DFT results

We ran r2SCAN+rVV10 on a neutral sulfur monovacancy in CuAlGeS4 (I-4) (S-rich conditions) and found that its energy of formation is 2.5 eV.
We ran r²SCAN on the (11-21) surface of NdPdZn (P-62m) and found that its molecular H2S adsorption energy (DFT, r2SCAN) is -0.65 eV.
We ran r²SCAN on intermetallic PaRu2Al (P4/mmm) and found that its V/N is 17 Å³ per atom.
When Si7C (P-43m) is calculated with B3LYP, the theoretical E_g is 0.8 eV.
We ran r²SCAN on intermetallic TbAg8Al4 (I4/mmm) and found that its formation enthalpy is -0.2 eV atom⁻¹.
When Y5Al3 (P63/mcm) is calculated with r²SCAN, the density is 3.96 g cm⁻³, the formation energy ΔE_cp relative to the most competing phases is 43 meV per atom, the cohesive energy per atom is 4.26 eV atom⁻¹ and the DOS at E_F is 1.00 per eV per atom.
We ran HSEsol on PbSn3Te4 (R3m) (no spin) and found that its formation enthalpy is -0.3 eV atom⁻¹.
We ran r2SCAN+rVV10 on nickel manganese selenide (Ni2MnSe3) (P21/m) and found that its formation enthalpy is -0.4 eV atom⁻¹.
We ran r2SCAN+rVV10 on La2Ni2Zn (Immm) and found that its V/N is 20 Å³ per atom.
When double perovskite Ba2NiMoO6 is calculated with r2SCAN+U, the density is 6.64 g cm⁻³ and the formation energy ΔE_cp relative to the most competing phases is -23 meV per atom.
When interstitial H in As2Te2S (R-3m) is calculated with r2SCAN+rVV10, against HSE06's band edges (remark: relaxed again to a volume 8% larger than its try's), the ionisation energy of the defect's deepest level with respect to the closer band edge is 0.17 eV, the donor ionization energy is 0.17 eV, the acceptor ionisation energy (E_A − E_V) is 0.84 eV and the formation energy of interstitial H⁺ with the Fermi level at the valence band maximum is 0.70 eV.
We ran r²SCAN on the (10-11) surface of Ru2IrO6 (P321) and found that its surface energy γ is 1.6 J/m².
When rubidium gadolinium bromide (Rb3GdBr6) (C2) is calculated with r2SCAN+U ΔSCF, scaled to measurement, the predicted lowest Ce³⁺ 4f → 5d excitation energy is 3.56 eV.
We ran r²SCAN on a neutral cobalt monovacancy in quaternary Heusler VFeCoSi and found that its vacancy-induced change in total magnetic moment is -2.87 μB.
When Y3MoO6 (R-3) is calculated with r2SCAN+U, the formation enthalpy is -3.5 eV atom⁻¹.
When a neutral Al vacancy in Au2Al2Sn (P63/mmc) is calculated with r²SCAN, the vacancy-induced change in total magnetic moment is 0.00 μB.